DFT results

| formula | space group | case | theory | work function [eV] |
|---|---|---|---|---|
| cubic CmAs | Fm3̄m | (001) facet, 14.5-Å-thick slab | HISS | 4.1 |
| cubic CuAuSn | F4̄3m | (110) facet, 10.7-Å-thick slab | optB86b-vdW | 4.7 |